* tetragonal Nb4CoP in P4/mcc, #124: PBE ΔEf -0.47 eV/atom
* triclinic LaGdCoAlO6 in P-1, #2: r²SCAN+U ΔEf -3.10 eV/atom
* Cs2CrBr4 in Cmce: r²SCAN+U+rVV10 ΔEf -1.63 eV/atom
* Ta3W3B2P4 in Amm2, no spin: PBE ΔEf -0.62 eV/atom